Calculated properties

TS3 (Si(OH)3-OSiH3 + H3PO4, Si–O cleavage path, SiO2 cluster model, aq.), 2 further explicit waters, etchant at 1 mol/L, associative path; at this point: Si-O breaks by B3LYP-D4/C-PCM -> length of the Si–O bond to the leaving group 2.241 Å, absolute value of the imaginary frequency 83 cm⁻¹
β-trisilicon tetranitride (P6_3/m), H_{i}-Mg_{Si} pair, overall spin moment 1 μB when the defect charge is 0, 0 μB when it is -1, metastable arrangement when it is 0 by r2SCAN + one-dimensional multiphonon theory with HSE06 coupling (remark: depends on the cell's size; near or past the s-wave limit, so it only shows fast capture; such values missed their lab check badly, and real capture can be far faster) -> direct nonradiative multiphonon hole capture cross section at T = 300 K, initial charge state -1 5e-13 cm²
amorphous phase of InGaZnO4, reaction Zn-O + CH3OH → Zn-OCH3 + H-O of one molecule with one Zn-O bond, at one 1.99 Å bond picked for a low product, with the attacked Zn bonded to 5 O, and the leaving O to 1 Ga, 2 Zn and 1 In at angles of 88°, 104° and 137° to the bond by r2SCAN+rVV10 (remark: a learned potential made the glass; the molecule splits at another bond first; the attacked bond doesn't fully break) -> theoretical zone-centre energy gap of the cell at the product geometry 1.49 eV
AlN (aluminium nitride) (F-43m), sheared along [11-2] on (111), cell otherwise free to relax by r²SCAN -> strain along the plane normal under 42% shear -3.0 %
low-cristobalite SiO2(101) carrying 4.9 single silanol (≡Si–OH) sites per nm², etch step (*O)2SiCl2 + HCl(g) → (*O)SiCl3 + *OH (HCl breaking the Si-O back bond; once the site has reacted with 1 HCl), supercell cross-section 1.63 nm² by r2SCAN+rVV10 (remark: this method missed its lab check on barriers) -> activation barrier relative to the adsorbed reactants 1.81 eV, TS energy relative to isolated reactants 1.37 eV, reverse activation energy 0.67 eV
the reaction AlCl3* → AlCl2* + Cl* on Al-terminated Al3Ta(110) precovered with 5.7 I per nm², 1.4 nm² cell by RPBE//rev-vdW-DF2 (remark: any barrier to entering the layer is left out) -> saddle-point energy with respect to the gaseous reactant 0.75 eV
Sb2Te3 (diantimony tritelluride), Te primary knock-on atom (PKA), tetradymite structure, site with 6 Sb neighbours, 140 atoms, T = 0 K, r2SCAN+rVV10 lattice, knock-on along [0.66 -1 0.34 -0.02] at 48° to the closest bond direction, path passing 0.9 Å from the Te atom 4.2 Å ahead, one run, E_PKA = 15.7 eV by r2SCAN molecular dynamics -> kinetic energy of the primary knock-on atom at 7.51 fs 15.42 eV, kinetic energy of the primary knock-on atom at 12.18 fs 14.95 eV, kinetic energy of the primary knock-on atom at 16.94 fs 14.24 eV, kinetic energy of the primary knock-on atom at 24.33 fs 12.72 eV, kinetic energy of the primary knock-on atom at 35.02 fs 10.08 eV, kinetic energy of the primary knock-on atom at 54.33 fs 5.38 eV
TaC (tantalum(IV) carbide) (Fm-3m), vacancy-mediated migration of palladium, substituting for C, as a complex with a vacant C site by optB86b-vdW on r2SCAN geometries (remark: not checked against measurements; activation energies built on it missed their lab check) -> activation energy for migration in three dimensions 3.27 eV, highest saddle-point energy for solute jumps, relative to the most stable solute–vacancy pair 2.81 eV
Si dangling bond with two Si back bonds and one O back bond near the Si(001)/HfSiO4 interface after H addition, 0.6 Å from the bottom HfSiO4/Si(001) interface (interface 2), on the Si side by HISS (remark: one site in one model; a lower structure may be missing; the same calculation in HSE06 missed its lab check) -> passivation reaction energy referenced to molecular H2 (EF at Si mid-gap, negative = exothermic) -1.32 eV
the reaction Ni(CH2CHCH2)(Cp)* → Ni(Cp)* + CH2CHCH2* on Ni-terminated δ-Ni2Si(100) (axes b < a < c) precovered with 22.9 Ni per nm², 1.05 nm² cell by harmonic transition-state theory on rev-vdW-DF2 (remark: this method missed its lab check on clean surfaces' barriers; an adsorbate's ring lies on the surface, and has nearly left its metal; an adsorbed state may be short-lived; the barrier may be too high, as the path starts above the reactants' lowest state; the program warned about an electronic state; no saddle was found on the path; may be too fast, as any rise to the separated fragments isn't counted) -> log10 of the forward rate coefficient in s⁻¹ at 200 °C 9.5, log10 of the forward rate coefficient in s⁻¹ at 300 °C 10.3, log10 of the forward rate coefficient in s⁻¹ at 400 °C 10.8
ligand-exchange TS, IrCl3 + SiH3N(CH3)2 → Ir(N(CH3)2)Cl2 + SiH3Cl, in the gas phase, triplet channel by ωB97X-D3(BJ) -> breaking Ir–Cl bond length 2.43 Å, Mayer bond order of the breaking Ir–Cl bond 0.41, breaking Si–N bond length 2.41 Å, Mayer bond order of the breaking Si–N bond 0.28, forming Ir–N bond length 1.95 Å, Ir–N Mayer bond order (forming bond) 0.83
reaction Al(C2H5)(dmap)* → Al(C2H5)* + dmap* on Al/Cu-terminated θ-CuAl2(101), dmap: 1-dimethylamino-2-propoxide by harmonic transition-state theory on rev-vdW-DF2 (remark: this method missed its lab check on barriers) -> log10 of the forward rate coefficient in s⁻¹ at 200 °C -1.1, log10 of the forward rate coefficient in s⁻¹ at 300 °C 1.5, log10 of the forward rate coefficient in s⁻¹ at 400 °C 3.4, base-10 logarithm of the per-site reverse rate constant in s⁻¹ at 300 °C and unit coverages 4.6
m-zirconium(IV) oxide, Ge_{Zr}-Ga_{Zr} pair, charge-state-specific ground-state geometry by r²SCAN (remark: its two charges lie on unlike sites or axes; not checked against measurements) -> trap level Et − Ev (3-/1-) 3.19 eV, linear pressure coefficient of ε(-1/-3) − E_VBM 42 meV/GPa, d[EC − ε(-1/-3)]/dP -41 meV/GPa
As dangling bond (backed by two Ga and one As) with added NH2 near the interface of Al2O3 on As-terminated GaAs(001), in the GaAs layer, 1.2 Å from its lower arsenic-terminated (001) boundary with Al2O3 (interface 2) by TASK (remark: one site in one model; shallow levels aren't counted; a lower structure may be missing; the passivant also bonds to other atoms) -> equilibrium trap charge state with the Fermi level at Ev of GaAs 0.00 e, most stable defect charge when the Fermi energy is at the bottom of the GaAs conduction band -2 e
clean c-TaN(100) with a distorted structure, surface Ta atom (bonded to 5 N and H, and to C of the adsorbate; 0.7 Å below the adsorbate-free surface's top heavy atom; one of 2 alike) beside intact adsorbed InMe3, surface coverage 0.65 nm⁻² by r2SCAN on r2SCAN+rVV10 geometries (remark: the thin slab distorts; the surface is metastable, as it has a lower form; at best metastable, as a reacted form is lower) -> Bader charge on Ta in the ground state 1.84 e, Bader charge on core-ionised Ta, counting the hole's positive charge 1.34 e
ordered Hf0.5Zr0.5O2 (Pc), Vac_{O}-W_{Hf} pair, polar orthorhombic phase, Hf and Zr in alternate (001) planes, charge 0, spin 1, on the O site with 2 Hf and 2 Zr at a mean 2.19 Å, about C1 symmetry, nucleus: Zr with 6 O at 2.07 to 2.21 Å, 3.33 Å from the atom with the most spin by r2SCAN on HSE06 geometries (remark: not checked against measurements) -> ⁹¹Zr quadrupole coupling constant CQ -45.8 MHz
monoclinic hafnium(IV) oxide (P2_1/c), W_{Hf}-C_{O} pair, charge-state-specific ground-state geometry by DD-r2SCAN (remark: not checked against measurements) -> defect relaxation volume in charge state -2 at EF = E_VBM 7.7 Å^3, defect relaxation volume in charge state -2 at EF = E_CBM 5.2 Å^3
bare GaN(10-10), surface Ga atom (bonded to 3 N, and to F of the adsorbate; 0.2 Å below the adsorbate-free surface's top heavy atom) beside reacted hexafluoroacetylacetone (enol) (split into C5HF6O2 (on Ga and N) and H (on N)), coverage 1.01 per nm² by r2SCAN+rVV10 (remark: other products may be lower) -> minimum Ga–N bond length 1.87 Å, longest Ga–N bond 1.91 Å, Ga(surface)-F(adsorbate) bond distance 2.13 Å
single nickel adatom at an A-type step, with its square microfacet, on Ti(0001) by transition-state theory on PBEsol (remark: the same calculation in r2SCAN+rVV10 missed its lab check on barriers; the program warned about an electronic state; the prefactor is assumed, and may be tenfold off) -> per-path rate constant for interlayer exchange down the step at 25 °C 640000 s⁻¹, per-path rate constant for interlayer exchange down the step at 100 °C 1.4e+07 s⁻¹, per-path rate constant for interlayer exchange down the step at 250 °C 4.6e+08 s⁻¹, per-path rate constant for interlayer exchange down the step at 400 °C 3.2e+09 s⁻¹
Si(100)(2×1) with 0.5 ML OH and 0.5 ML H paired on each dimer, with OH confined to one side of the row, C atom (in a molecule with no bond to the surface; bonded to 2 H and 2 C; one of 4 alike) of intact adsorbed HexSH, surface coverage 0.85 nm⁻² by r2SCAN+rVV10 (remark: the surface is metastable, as it has a lower form) -> bonded C–H distance 1.10 Å, minimum C–C bond length 1.52 Å, max. C-C bond distance 1.53 Å, vertical distance above the highest heavy atom of the adsorbate-free surface 2.5 Å
amorphous oxide of In and Ga in the atomic ratio 1:5, Ga atom (bonded to 5 O; 3.77 Å from the defect) at an O vacancy (charge 0; the missing O was bonded to 1 In and 2 Ga; nearest metals Ga at 1.5 Å, In at 1.8 Å, Ga at 2.3 Å, Ga at 3.2 Å and Ga at 3.4 Å) by r²SCAN (remark: not checked against measurements; a learned potential made the glass; with the core hole its sign may differ) -> initial-state gallium 1s core-electron binding energy minus its mean value in the film without defects -0.21 eV, initial-state Ga 1s core-level shift (CLS) from the same atom's binding energy in the pristine structure 0.03 eV
loss of one H atom from adsorbed CH3OH to the surface, forming CH3O* and H*, on Al-terminated NiAl(100) by r2SCAN+rVV10//rev-vdW-DF2 (remark: not checked against measurements) -> reaction energy relative to isolated adsorbed species, without coadsorbate interactions -1.54 eV
BP (boron monophosphide) (F-43m), sheared along [-1-12] on (111), cell otherwise free to relax by RPBE (remark: not checked against measurements) -> engineering shear strain at peak shear stress 25.6 %
solid In2(C5H10N)2(Me)4 (C5H10N has SMILES [NH-]C1CCCC1), molecular crystal, space group P21, hypothetical packing copied from the Al analogue by r2SCAN-D4//rev-vdW-DF2 (remark: the same calculation in rev-vdW-DF2 missed its lab check on differences between like compounds; melting and decomposition are ignored; this method overstates metal-organics' vapor pressures, on average over tenfold; the real compound may be bridged, and far less volatile) -> log₁₀(P_sat/Pa) at 25 °C -0.5, log₁₀(P_sat/Pa) at 50 °C 1.0, log₁₀(P_sat/Pa) at 100 °C 3.4, log₁₀(P_sat/Pa) at 150 °C 5.3, equilibrium sublimation temperature at p = 1 Torr 344 K